First-principles data

TASK predicts that an O vacancy near the SiO₂/GaN interface, polar faces of GaN (GaN(0001̄)/a-SiO₂, N face, interface 2, 2.7 Å into a-SiO₂, site coordinated by 2 Si) (remark: one site in one model; not converged with the cell's size; the same calculation in HSE06 missed its lab check) has an E_t − E_v (+2/0), GaN of 2.80 eV. HISS predicts that an H interstitial near the Al₂O₃/GaN(0001) interface (interface 2: Al₂O₃ on the (0001̄) N-terminated face of GaN, site 3.5 Å into the GaN, bonded to 1 N at q = +1, to 3 Ga at q = -1) (remark: one site in one model; a metastable level in HSE06; the H stays a proton, with its electrons on the stack's own atoms; its depth differs with its charge; the same calculation in HSE06 missed its lab check) has an E_t − E_v (0/-1), GaN of 2.26 eV. DFT-HSE06 gives H_i near the interface of Al₀.₂₅Ga₀.₇₅N grown pseudomorphically on GaN(0001) (2.5 Å into the Al0.25Ga0.75N from interface 1, the Ga face, (0001), of GaN against Al0.25Ga0.75N, bonded to 1 Ga + 1 N at charge +1, bonded to 1 Al + 2 Ga at charge -1) (remark: one site in one model; its depth differs with its charge; this method missed its lab check) an E_t − E_v (+1/-1), GaN of 2.79 eV, a depth of the (+1/-1) level below the GaN conduction band minimum of 0.42 eV, an E_t − E_v (+1/-1), Al₀.₂₅Ga₀.₇₅N of 2.99 eV and a depth of the (+1/-1) level below the Al₀.₂₅Ga₀.₇₅N conduction band minimum of 0.73 eV. HISS predicts that an N vacancy near the Si₃N₄/GaN interface, polar faces of GaN (6.0 Å into GaN from interface 2, N-face GaN (0001̄) / Si₃N₄, 4-fold Ga coordination) (remark: one site in one model; a metastable level in HSE06; the same calculation in HSE06 missed its lab check) has an E_t − E_v (+3/+2), GaN of 0.78 eV and an E_t − E_v (+2/+1), GaN of 0.75 eV. TASK predicts that the •Ga≡N3 defect near the Al₂SiO₅/GaN(0001) interface (at a depth of 0.8 Å in GaN, measured from interface 1 between its Ga face (0001) and Al₂SiO₅) (remark: one site in one model; one charge is only metastable; the same calculation in HSE06 failed its lab check on Si and SiC) has an E_t − E_v (0/-1), GaN of 3.28 eV.